DFT results

Compound	Symmetry	System	Functional	Remark	Result
Sn₃Si₃N₈	C2, no. 5	V_Sn× (site 2 of 2), cell size N_atoms = 28	hybrid DFT (HSE06)	-	theoretical maximum bandgap in the neighbourhood of the Fermi energy 1.458 eV; theoretical gap between the highest occupied and lowest unoccupied levels 1.458 eV; M_tot per cell 4 μ_B; maximum local spin moment 0.587 μ_B
NpSi	Cmcm	(001) surface, 17.0 Å film	DFT (r2SCAN)	-	nearest-neighbor distance averaged over all atoms 2.367 Å; film thickness (nucleus to nucleus) 15.87 Å; minimum distance between any two atoms 2.290 Å
Nb2CoRuAl	C2/c	-	hybrid DFT (HSE06)	-	volume per atom 15.1 Å^3/atom
La₅YSb₆	C2/m, no. 12	V_Sb× (site 1 of 2), cell size N_atoms = 36	r2SCAN+SOC	-	electronic DOS in a window of about ±0.4 eV centered on the Fermi energy 0.271 states/eV per atom
Ni₄ZnAl₃	P4/mmm, no. 123	-	DFT (r2SCAN)	-	volume per atom 11.7 Å^3/atom
Ag2Cu4BiAsSe8	Amm2	-	r2SCAN+D3(BJ)-ATM	-	volume per atom 23.6 Å^3/atom
La₃ScO₆	Amm2, no. 38	Sc_La× (site 2 of 2), 30-atom supercell, elemental reference states	DFT (r2SCAN)	-	defect formation enthalpy ΔHf 0.74 eV
HfCo₂Ga₅	I4/mmm, no. 139	(100) face, 5.9 Å thick film	DFT (PBEsol)	doubtful	electron spin polarization in an energy window around EF -22.93 %
YCd₂SbO₆	R3, no. 146	V_Y×, cell size N_atoms = 40	DD-r2SCANH	-	theoretical maximum bandgap in the neighbourhood of the Fermi energy 2.220 eV; theoretical gap between the highest occupied and lowest unoccupied levels 1.263 eV; M_tot per cell 3 μ_B; maximum local spin moment 0.542 μ_B
Ca5ZnIn4	P4/mmm	(110) surface, 10.7 Å film	r2SCAN+SOC	doubtful: the cells may differ in a second way, such as a distortion that only some of them made, so their differences needn't come from the stated change	work function Φ 3.15 eV
In₈GaSn₆	R3̄, no. 148	-	PET-OMAD-S (machine-learned potential)	-	formation energy from the elements 0.03 eV atom⁻¹
Y₂Sc₃In₂N₇	R3m, no. 160	Hf_Sc (site 3 of 3), 1/9 substitution	PET-MAD-S 1.6 (machine-learned potential)	-	ΔE_sub -0.30 eV
CsTaAsPO₈	Cm, no. 8	-	DD-PBE0	-	theoretical bandgap energy 6.75 eV
ScMo5	C2/m	-	DFT (r2SCAN)	-	minimum distance between any two atoms 2.634 Å
Pt2Si3	P63/mmc	(10-10) surface, 13.5 Å film	SG4	-	electronic DOS in a window of about ±0.2 eV centered on the Fermi energy 0.417 states/eV per atom
Hf₄ZrSe₈Te₂	Cm, no. 8	ultrathin sheet, 2-layer	HSE06+D3(BJ)	doubtful: this k-mesh is coarse for a metal	electron affinity (EA) 4.88 eV
PdCu2	I4/mmm	(001) surface, 13.4 Å film	hybrid DFT (HSE06)	doubtful: it includes the strain energy of another functional's geometry	surface energy σ 1.44 J m-2
Y₄PdGa₁₂	Im3̄m, no. 229	Sc_Y, dopant: Sc, 12.5%	DFT (r2SCAN)	-	a-axis length 8.548 Å; doped-site bond distance d_avg, averaged over the 12 nearest neighbours 2.987 Å; change in cell volume per atom -1.147 %
Mg₄Ag₃Sn	R3̄m, no. 166	(112̄0) face, 9.5 Å thick film	DFT (r2SCAN)	doubtful	electronic DOS in a window of about ±0.2 eV centered on the Fermi energy 0.326 states/eV per atom
Ca₂Pt₄Ga₃Al	P4̄m2, no. 115	Caᵢ×, cell size N_atoms = 30	rev-vdW-DF2	-	electronic DOS in a window of about ±0.4 eV centered on the Fermi energy 0.403 states/eV per atom
Sc8RuCu2	C2/m	-	DFT (PBEsol)	-	formation energy from the elements -0.25 eV atom⁻¹
Ga6Al2P5Sb3	R3m	neutral P-on-Al antisite (site 2 of 2), 48-atom cell, from the pure elements	TM	doubtful: it includes the strain energy of another functional's geometry	defect formation enthalpy ΔHf 1.64 eV
Ti₇Rh	Immm, no. 71	-	r2SCAN+D3(BJ)+SOC	doubtful: it includes the strain energy of another functional's geometry	formation energy from the elements -0.22 eV atom⁻¹
BaCaPdAg	C2, no. 5	-	r2SCAN+D3(BJ)	-	volume per atom 28.3 Å^3/atom